DFT results

At the GGA-PBE level, a zinc-blende aluminium phosphide(110) slab (space group F-43m) (9.7 Å film) shows an average nearest-neighbour interatomic distance of 2.355 Å, an extent of the slab's atomic coordinates along the surface normal of 8.139 Å and a shortest nearest-neighbor distance of 2.330 Å.